Simulation summary

formula & system & functional & remark & result \\
\hline
a-InGaO (In:Ga = 1:5) & hydroxyl's O at interstitial H (charge +1) & HSE06 ΔSCF on r2SCAN geometries & a learned potential made the glass; some sites include a lasting rearrangement of the glass & 1σ spread of the O 1s core-level binding-energy shift over 32 sites 0.41 eV \\
amorphous-phase Ga2O3 & hydroxyl's O at interstitial H (charge +1) & LAK ΔSCF on r2SCAN geometries & a learned potential made the glass; some sites include a lasting rearrangement of the glass & 1σ spread of the O 1s core-level binding-energy shift over 31 sites 0.35 eV \\
amorphous-phase In2O3 & O atom (of those within 4 Å) whose 1s level changes most at an O vacancy holding one H (charge +1) & HSE06 ΔSCF on r2SCAN geometries & not checked against measurements; a learned potential made the glass; some sites include a lasting rearrangement of the glass & 1σ spread of the O 1s core-level binding-energy shift over 21 sites 0.32 eV \\
a-InZnO (In:Zn = 1:3) & O atom (of those within 4 Å) whose 1s level changes most at an O vacancy holding one H (charge -1; with two electrons trapped on metals) & r2SCAN ΔSCF & not checked against measurements; a learned potential made the glass; most sites may ionize in a larger cell; some sites aren't minima in HSE06; some sites include a lasting rearrangement of the glass; most sites are probably less stable than at charge +1 & 1σ spread of the O 1s core-level binding-energy shift over 27 sites 0.56 eV \\
a-InGaZnO (In:Ga:Zn = 2:1:2) & O atom (of those within 4 Å) whose 1s level changes most at interstitial H (charge -1) & r2SCAN ΔSCF & not checked against measurements; a learned potential made the glass; some sites aren't minima in HSE06; some sites include a lasting rearrangement of the glass; most sites probably have a lower form & 1σ spread of the O 1s core-level binding-energy shift over 28 sites 0.41 eV \\
a-InGaZnO (In:Ga:Zn = 5:1:6) & hydroxyl's O at an O vacancy holding two H (charge +2) & r2SCAN ΔSCF & a learned potential made the glass; some sites include a lasting rearrangement of the glass & 1σ spread of the O 1s core-level binding-energy shift over 7 sites 0.30 eV \\
a-InGaZnO (In:Ga:Zn = 2:3:1) & hydroxyl's O at an O vacancy holding two H (charge +2) & LAK ΔSCF on r2SCAN geometries & a learned potential made the glass; some sites include a lasting rearrangement of the glass & 1σ spread of the O 1s core-level binding-energy shift over 8 sites 0.33 eV \\
a-InGaZnO (In:Ga:Zn = 1:3:6) & O atom (of those within 4 Å) whose 1s level changes most at an O vacancy holding one H (charge +1) & LAK ΔSCF on r2SCAN geometries & not checked against measurements; a learned potential made the glass; some sites include a lasting rearrangement of the glass & 1σ spread of the O 1s core-level binding-energy shift over 24 sites 0.41 eV \\